Calculated properties

crystal  symmetry  system  theory  remark  result
Ti3Ga4  P2/m  -  r2SCAN  -  volume 15.5 A^3/atom
Cu2CdGeTe2Se2  C2  -  r2SCAN  -  heat of formation -0.31 eV/atom
Cu8Al7BO16  R-3m  -  B3LYP  -  heat of formation -2.18 eV/atom
pyrochlore yttrium ruthenate  -  -  HSE06  -  calculated smallest direct band-gap energy Eg,dir 1.79 eV
ordered In0.5Al0.5N  Pna21  neutral V_In center  r2SCAN  -  ΔM_tot per vacancy 3 μB
CaCeGe2  Cmcm  -  r²SCAN+rVV10  -  bulk elastic modulus 61 GPa
NiAs-type MnSb  P63/mmc  (11-20) surface  r2SCAN  -  r²SCAN adsorption energy E_ads of molecularly adsorbed NH3 -0.86 eV
TiIr  Pm-3m  (110) facet  r²SCAN+rVV10  -  surface energy per unit area 1.82 J/m^2
CdIn2SnO6  R3  -  HSE06  -  calculated band-gap energy 2.56 eV
Ag3GeO4  C2  -  r2SCAN  -  heat of formation -0.69 eV/atom
Ba3Fe2O6  R-3  -  r²SCAN+U  -  bulk elastic modulus 82 GPa
MoRu3  P-6m2  -  r2SCAN  -  modulus of rigidity 151 GPa; modulus of elasticity 391 GPa
Sn4S5  I4/m  -  r²SCAN+rVV10  -  bulk elastic modulus 54 GPa
ordered NiSn0.75Si0.25  P21/m  -  r2SCAN  -  bulk elastic modulus 120 GPa
NaBa4B10O18ClF2  P21/c  (001) facet  r2SCAN  perhaps lowered by a distortion  surface energy per unit area 0.80 J/m^2
ZrAl8C7  R-3m  (0001) facet  RPBE  on the second side of (0001), next to Al and C  dissociative adsorption barrier of gas-phase H2 (RPBE) 0.972 eV; ETS for H2 dissociation in RPBE 0.97 eV; final-state energy EFS for H2 dissociation (adjacent fragments, RPBE) 0.48 eV
HfZr4N5  I4/m  -  r2SCAN  -  density ρ 8.52 g cm⁻³; energy relative to competing phases 30 meV/atom; crystal binding energy relative to isolated atoms 7.24 eV/atom; electronic DOS g(EF) 0.32 per eV per atom
Y2ZrN3  Immm  -  r2SCAN  -  calculated band-gap energy 0.00 eV
Ti4AgIn  Cmmm  -  r2SCAN  -  bulk elastic modulus 109 GPa
Pb7In16HfO40  Fmm2  -  r2SCAN  -  heat of formation -1.60 eV/atom
Hf5Zr5Ga6  Amm2  -  r2SCAN  -  modulus of rigidity 76 GPa; modulus of elasticity 189 GPa
SrBe(PO4)F  P21/c  -  HSE06  -  calculated band-gap energy 8.05 eV
LiPr3Rh3  Cmcm  -  r2SCAN  -  heat of formation -0.57 eV/atom
α-molybdenum disilicide  -  (110) facet  PET-MAD, on structures that it relaxed and DFT didn't  on (110), with the saddle 0.39 eV below the gas  H2 dissociation barrier starting from the gas-phase molecule, with energies and relaxed structures from a machine-learned interatomic potential 0.00 eV